Sn₅CdSe₆ in C2/m (lattice fixed to that of Sn₅GeSe₆) was studied in hybrid DFT (HSE06), where its calculated minimum direct energy gap equals 0.345 eV.